According to DFT-r2SCAN, AlN (wurtzite), Zn content 8.33% and Si content 8.33% of cation sites (cell and ions relaxed to zero stress, single Al40Zn4Si4N48 SQS cell) (remark: the same calculation in r2SCAN+rVV10 missed its lab check) has a piezoelectric coupling coefficient k_t^2 of 5.3 %.

According to DFT-r2SCAN, wurtzite GaN containing 8.33 at.% lanthanum relative to total cations ((0001) film, equibiaxial strain -1%, one SQS realization, cell contents Ga44La4N48) (remark: not checked against measurements) has a piezoelectric coupling coefficient k_t^2 of 1.4 %.

At the DFT-PBEsol level, Ge-doped wurtzite AlN with Ge on 18.8% of cation sites and charge-compensating vacancies on 6.25% of cation sites (cell and ions relaxed to zero stress, single Al36Ge9N48 SQS cell) (remark: the same calculation in r2SCAN+rVV10 missed its lab check) shows a piezoelectric coupling coefficient k_t^2 of 7.4 %.

According to DFT (LDA), AlN (wurtzite), Ca content 16.7% and Hf content 16.7% of cation sites ((0001) film, equibiaxial strain -1%, one SQS realization, cell contents Al32Ca8Hf8N48) (remark: the same calculation in r2SCAN+rVV10 missed its lab check) has a piezoelectric coupling coefficient k_t^2 of 10.6 %.

At the DFT-HSE06 level, AlN (wurtzite), B content 4.17% and Y content 4.17% of cation sites (cell and ions relaxed to zero stress, single Al44B2Y2N48 SQS cell) (remark: the same calculation in r2SCAN+rVV10 missed its lab check) shows a piezoelectric coupling coefficient k_t^2 of 7.3 %.

At the r²SCAN+rVV10 level, w-AlN:Sc with Sc at 25% of cation sites, filling adjacent (0001) cation layers successively (relaxed lattice, Al36Sc12N48 simulation cell) (remark: this method missed its lab check) shows a piezoelectric coupling coefficient k_t^2 of 6.5 %.

According to DFT-PBEsol, wurtzite AlN with Zn on 8.33% of the cation sites and V on 4.17% of the cation sites (stress-free, one quasi-random Al42Zn4V2N48 cell) (remark: the same calculation in r2SCAN+rVV10 missed its lab check) has a piezoelectric coupling coefficient k_t^2 of 6.5 %.

According to DFT (LDA), Hf-doped wurtzite Al0.75Sc0.25N with Hf on 6.25% of cation sites and charge-compensating vacancies on 2.08% of cation sites ((0001) film, equibiaxial strain -3%, one SQS realization, cell contents Al32Sc12Hf3N48) (remark: the same calculation in r2SCAN+rVV10 missed its lab check) has a piezoelectric coupling coefficient k_t^2 of 13.1 %.

According to DFT-HSE06, AlN (wurtzite), Li content 2.08% and Hf content 4.17% of cation sites (cell and ions relaxed to zero stress, single Al45Hf2LiN48 SQS cell) (remark: the same calculation in r2SCAN+rVV10 missed its lab check) has a piezoelectric coupling coefficient k_t^2 of 9.5 %.

At the r²SCAN+rVV10 level, wurtzite Al0.67Sc0.33N containing 16.7 at.% gallium relative to total cations ((0001) film, equibiaxial strain -1%, one SQS realization, cell contents Al24Sc16Ga8N48) (remark: this method missed its lab check) shows a piezoelectric coupling coefficient k_t^2 of 12.8 %.

According to DFT-PBEsol, Hf-doped wurtzite AlN with Hf on 6.25% of cation sites and charge-compensating vacancies on 2.08% of cation sites ((0001) film, equibiaxial strain -3%, one SQS realization, cell contents Al44Hf3N48) (remark: the same calculation in r2SCAN+rVV10 missed its lab check) has a piezoelectric coupling coefficient k_t^2 of 3.7 %.

According to DFT (LDA), wurtzite Al0.67Sc0.33N with 2.08% Zn on the cation sublattice and 2.08% O on the anion sublattice (cell and ions relaxed to zero stress, single Al31Sc16ZnN47O SQS cell) (remark: the same calculation in r2SCAN+rVV10 missed its lab check) has a piezoelectric coupling coefficient k_t^2 of 30.5 %.

At the DFT-r2SCAN level, wurtzite ZnO containing 58.3 at.% magnesium relative to total cations (cell and ions relaxed to zero stress, single Mg28Zn20O48 SQS cell) (remark: not checked against measurements) shows a piezoelectric coupling coefficient k_t^2 of 16.6 %.

At the DFT-HSE06 level, GaN (wurtzite), Mg content 12.5% and Ti content 12.5% of cation sites (cell and ions relaxed to zero stress, single Ga36Mg6Ti6N48 SQS cell) (remark: not checked against measurements) shows a piezoelectric coupling coefficient k_t^2 of 3.2 %.

At the DFT-PBEsol level, wurtzite AlN containing 33.3 at.% lanthanum relative to total cations ((0001) film, equibiaxial strain +1%, one SQS realization, cell contents Al32La16N48) (remark: the same calculation in r2SCAN+rVV10 missed its lab check) shows a piezoelectric coupling coefficient k_t^2 of 5.2 %.

At the DFT (LDA) level, Ga-doped wurtzite Zn0.67Mg0.33O with Ga on 12.5% of cation sites and charge-compensating vacancies on 6.25% of cation sites (cell and ions relaxed to zero stress, single Zn23Mg16Ga6O48 SQS cell) (remark: not checked against measurements) shows a piezoelectric coupling coefficient k_t^2 of 20.3 %.

According to DFT-r2SCAN, wurtzite Ga0.75Sc0.25N:O with 12.5% anion-site substitution and 4.17% of cation sites vacant for charge compensation (cell and ions relaxed to zero stress, single Ga34Sc12N42O6 SQS cell) (remark: not checked against measurements) has a piezoelectric coupling coefficient k_t^2 of 7.0 %.

At the DFT-r2SCAN level, P6_3mc ZnO ((0001)-oriented film, +1% biaxial strain) (remark: not checked against measurements) shows a piezoelectric coupling coefficient k_t^2 of 10.1 %.

According to r²SCAN+rVV10, ZnO (wurtzite), Li content 25% and In content 25% of cation sites (cell and ions relaxed to zero stress, single Zn24Li12In12O48 SQS cell) (remark: not checked against measurements) has a piezoelectric coupling coefficient k_t^2 of 24.5 %.

According to DFT-HSE06, wurtzite Al0.75Sc0.25N:O with 12.5% anion-site substitution and 4.17% of cation sites vacant for charge compensation (cell and ions relaxed to zero stress, single Al34Sc12N42O6 SQS cell) (remark: the same calculation in r2SCAN+rVV10 missed its lab check) has a piezoelectric coupling coefficient k_t^2 of 14.3 %.

At the DFT-PBEsol level, wurtzite Al0.75Sc0.25N containing 16.7 at.% indium relative to total cations (cell and ions relaxed to zero stress, single Al28Sc12In8N48 SQS cell) (remark: the same calculation in r2SCAN+rVV10 missed its lab check) shows a piezoelectric coupling coefficient k_t^2 of 13.0 %.

According to DFT-PBEsol, AlN (wurtzite), Zn content 8.33% and Si content 8.33% of cation sites ((0001) film, equibiaxial strain 0%, one SQS realization, cell contents Al40Zn4Si4N48) (remark: the same calculation in r2SCAN+rVV10 missed its lab check) has a piezoelectric coupling coefficient k_t^2 of 6.4 %.

According to r²SCAN+rVV10, wurtzite GaN with Be on 4.17% of the cation sites and O on 4.17% of the anion sites (stress-free, one quasi-random Ga46Be2N46O2 cell) (remark: not checked against measurements) has a piezoelectric coupling coefficient k_t^2 of 1.9 %.

According to r²SCAN+rVV10, wurtzite GaN with Gd on 16.7% of the cation sites (stress-free, one quasi-random Ga40Gd8N48 cell) (remark: not checked against measurements) has a piezoelectric coupling coefficient k_t^2 of 4.3 %.

According to DFT-HSE06, AlN (wurtzite), Sr content 8.33% and Ti content 8.33% of cation sites (cell and ions relaxed to zero stress, single Al40Sr4Ti4N48 SQS cell) (remark: the same calculation in r2SCAN+rVV10 missed its lab check) has a piezoelectric coupling coefficient k_t^2 of 6.5 %.

According to r²SCAN+rVV10, ZnO (wurtzite), Li content 4.17% and Y content 4.17% of cation sites (cell and ions relaxed to zero stress, single Zn44Li2Y2O48 SQS cell) (remark: not checked against measurements) has a piezoelectric coupling coefficient k_t^2 of 13.1 %.

At the DFT-HSE06 level, wurtzite Al0.75Sc0.25N with Lu on 2.08% of the cation sites (stress-free, one quasi-random Al35Sc12LuN48 cell) (remark: the same calculation in r2SCAN+rVV10 missed its lab check) shows a piezoelectric coupling coefficient k_t^2 of 16.4 %.

According to r²SCAN+rVV10, wurtzite Al0.67Sc0.33N with Mg on 8.33% of the cation sites and Hf on 8.33% of the cation sites (stress-free, one quasi-random Al24Sc16Hf4Mg4N48 cell) (remark: this method missed its lab check) has a piezoelectric coupling coefficient k_t^2 of 37.6 %.

According to DFT-HSE06, wurtzite Ga0.75Sc0.25N containing 8.33 at.% aluminum relative to total cations (cell and ions relaxed to zero stress, single Ga32Sc12Al4N48 SQS cell) (remark: not checked against measurements) has a piezoelectric coupling coefficient k_t^2 of 7.6 %.

At the DFT-HSE06 level, wurtzite GaN containing 50 at.% indium relative to total cations (cell and ions relaxed to zero stress, single Ga24In24N48 SQS cell) (remark: not checked against measurements) shows a piezoelectric coupling coefficient k_t^2 of 3.1 %.

At the DFT-HSE06 level, wurtzite Al0.67Sc0.33N containing 25 at.% gallium relative to total cations (cell and ions relaxed to zero stress, single Al20Sc16Ga12N48 SQS cell) (remark: the same calculation in r2SCAN+rVV10 missed its lab check) shows a piezoelectric coupling coefficient k_t^2 of 15.8 %.

According to DFT-r2SCAN, wurtzite GaN with Zn on 8.33% of the cation sites and Hf on 8.33% of the cation sites ((0001) film at -2% biaxial strain, one quasi-random Ga40Zn4Hf4N48 cell) (remark: not checked against measurements) has a piezoelectric coupling coefficient k_t^2 of 1.3 %.